Compound  Case  Functional  Remark  Result
reaction Ni(iPr-dad)2* → Ni(iPr-dad)* + iPr-dad* on Al/Ni-terminated NiAl(110) precovered with 4.9 C2H5 per nm²  1.64 nm² cell, iPr-dad: 1,4-diisopropyl-1,4-diazabutadiene  optB88-vdW//rev-vdW-DF2  the same calculation in rev-vdW-DF2 missed its lab check on clean surfaces' barriers; a lower path may have been missed  intrinsic activation energy of the surface step, from the adsorbed reactant 2.37 eV; transition-state energy referenced to the vapour-phase reactant 1.21 eV
CHCC* splitting into CH* and C2* on the (110) facet of D0₂₃-ZrAl₃, Al-terminated  -  RPBE//rev-vdW-DF2  -  intrinsic activation energy of the surface step, from the adsorbed reactant 1.70 eV
the reaction Hf(NH2)I3* → Hf(HI)(NH)I2* on Hf/N-terminated HfN(100)  -  RPBE//rev-vdW-DF2  -  intrinsic activation energy of the surface step, from the adsorbed reactant 2.51 eV
dissociation of adsorbed CHCHNH into CHCHN* and H* on Al-terminated Ni₂Al₃(101̄1)  -  rev-vdW-DF2  this method missed its lab check  intrinsic activation energy of the surface step, from the adsorbed reactant 1.70 eV
the reaction Si3H8* → SiH3SiHSiH3* + H* on Si-terminated PtSi(011) (axes b < a < c) precovered with 15.8 Si per nm²  1.58 nm² cell  RPBE//rev-vdW-DF2  the surface itself rearranges; the search may have missed a lower arrangement of the layer; the reactant is unbound in this method, so this means little  intrinsic activation energy of the surface step, from the adsorbed reactant 0.69 eV
Al(C₂H₅)F₂* fragmentation step giving AlF₂* + C₂H₅* on a RuAl(110) slab with an Al/Ru mixed termination  -  RPBE//rev-vdW-DF2  -  intrinsic activation energy of the surface step, from the adsorbed reactant 0.00 eV; transition-state energy referenced to the vapour-phase reactant -0.69 eV
Si₃H₈* → SiH₃SiHSiH₃* + H* on CoSi(100) (Co/Si-terminated) with 2.6 nm⁻² of preadsorbed acetylacetonate  1.56 nm² cell, acac: acetylacetonate  r²SCAN+rVV10//rev-vdW-DF2  the same calculation in rev-vdW-DF2 missed its lab check on clean surfaces' barriers; an adsorbate has partly split; it may split as it lands; the slab's lower magnetic state isn't used  intrinsic activation energy of the surface step, from the adsorbed reactant 0.25 eV
SiH₃N(CH₃)₂_ads → N(CH₃)₂_ads + SiH₃_ads on ScSi(010) (Sc/Si-term., c < a < b)  -  RPBE//rev-vdW-DF2  the saddle has no imaginary mode on a rigid slab  intrinsic activation energy of the surface step, from the adsorbed reactant 0.08 eV; transition-state energy referenced to the vapour-phase reactant -0.53 eV
the reaction Ru(Me-amd)2(CO)2* → Ru(Me-amd)(CO)2* + Me-amd* on Ru(0001)  Me-amd: N,N'-dimethylacetamidinate  RPBE//rev-vdW-DF2  DFT didn't follow the whole path; the top lies below the separated reactants or products  intrinsic activation energy of the surface step, from the adsorbed reactant -0.04 eV; transition-state energy referenced to the vapour-phase reactant -0.83 eV
dissociation of Mo(N(CH₃)₂)4* into Mo(CH₃NCH₂)(N(CH₃)₂)3* and H* on Mo(321) with 5.4 preadsorbed Si atoms per nm²  in-plane cell area 1.67 nm²  RPBE//rev-vdW-DF2  the reactant is unbound in this method, so this means little  intrinsic activation energy of the surface step, from the adsorbed reactant 0.70 eV
SiH₃N(CH₃)₂* → SiH₂N(CH₃)₂* + H* over Si-terminated TaSi₂(101̄2) in the presence of 7.9 CH₃ per nm²  in-plane cell area 1.53 nm²  RPBE//rev-vdW-DF2  the surface itself rearranges; an adsorbed state may be short-lived; it may split as it lands; the layer has a lower arrangement that the search missed; the reactant is unbound in this method, so this means little  intrinsic activation energy of the surface step, from the adsorbed reactant 2.17 eV
transfer of one H atom from adsorbed Cp to the Pt(111) surface to leave adsorbed cyclo[CCHCHCHCH]  -  optB88-vdW//rev-vdW-DF2  the same calculation in rev-vdW-DF2 missed its lab check  intrinsic activation energy of the surface step, from the adsorbed reactant 1.45 eV
IrH(PF₃)₄(ads) → IrH(PF₃)₃(ads) + PF₃(ads) on IrSi(011) with Si termination, axes b < a < c  -  rev-vdW-DF2  this method missed its lab check  intrinsic activation energy of the surface step, from the adsorbed reactant 0.24 eV; transition-state energy referenced to the vapour-phase reactant -0.70 eV
reaction Ti(CH3)(Cp)* → Ti(Cp)* + CH3* on Si/Ti-terminated C54-TiSi2(131) (axes a < b < c)  -  optB88-vdW//rev-vdW-DF2  the same calculation in rev-vdW-DF2 missed its lab check  intrinsic activation energy of the surface step, from the adsorbed reactant 1.04 eV
fluorine loss from adsorbed SiFN(CH₃)₂ (SiFN(CH₃)₂* → SiN(CH₃)₂* + F*) on the Mo/Si-terminated (110) slab of tetragonal MoSi₂  -  rev-vdW-DF2  this method missed its lab check  intrinsic activation energy of the surface step, from the adsorbed reactant 0.80 eV
elementary step CpH* → (Cp)* + H* over Cu(111)  -  r²SCAN+rVV10//rev-vdW-DF2  the same calculation in rev-vdW-DF2 missed its lab check  intrinsic activation energy of the surface step, from the adsorbed reactant 0.57 eV; transition-state energy referenced to the vapour-phase reactant -0.41 eV
bond scission of adsorbed CH₃C(CH)(CH₃)NH₂ that gives CH₃C(C)(CH₃)NH₂* and H* on tungsten (110)  -  rev-vdW-DF2  this method missed its lab check  intrinsic activation energy of the surface step, from the adsorbed reactant 0.24 eV
reaction C2H2* → 2 CH* on Al/Cu-terminated θ-CuAl2(101)  -  RPBE//rev-vdW-DF2  the saddle has no imaginary mode on a rigid slab  intrinsic activation energy of the surface step, from the adsorbed reactant 1.75 eV; transition-state energy referenced to the vapour-phase reactant 0.30 eV
dissociation step *CCHCHCHCO → *CHCHCHC + *CO on the (100) facet of Ir  -  RPBE//rev-vdW-DF2  -  intrinsic activation energy of the surface step, from the adsorbed reactant 0.19 eV
reaction H2* → 2 H* on Si-terminated CoSi2(111) precovered with 10.8 H per nm²  in-plane cell area 1.12 nm²  r²SCAN+rVV10//rev-vdW-DF2  the same calculation in rev-vdW-DF2 missed its lab check on clean surfaces' barriers  intrinsic activation energy of the surface step, from the adsorbed reactant 0.80 eV; reverse activation barrier from the separately adsorbed products 1.42 eV; transition-state energy referenced to the vapour-phase reactant 0.75 eV
cyclo[CCCHCHCHCH]* to CCHCHCHCHC* over Si-terminated Mo₅Si₃(110)  -  RPBE//rev-vdW-DF2  -  intrinsic activation energy of the surface step, from the adsorbed reactant 1.77 eV
elementary step cyclo[C(CH₃)(SiH)CHCHCHCH]* → (MeCp)* + SiH* on Si-terminated (210) HfSi in the b < c < a axis convention  -  RPBE//rev-vdW-DF2  -  intrinsic activation energy of the surface step, from the adsorbed reactant 0.58 eV
loss of the CF₃C(O)CC(CF₃)O ligand from adsorbed Rh(CF₃C(O)CC(CF₃)O)(CO)₂, giving Rh(CO)₂* + CF₃C(O)CC(CF₃)O*, on Rh(100)  -  rev-vdW-DF2  this method missed its lab check; only an estimate, as no saddle converged  intrinsic activation energy of the surface step, from the adsorbed reactant 0.56 eV
bond scission of adsorbed (CH₃)₂NNH₂ that gives CH₃N(CH₂)NH₂* and H* on nickel (111)  -  optB88-vdW//rev-vdW-DF2  the same calculation in rev-vdW-DF2 missed its lab check  intrinsic activation energy of the surface step, from the adsorbed reactant 0.85 eV; transition-state energy referenced to the vapour-phase reactant -0.62 eV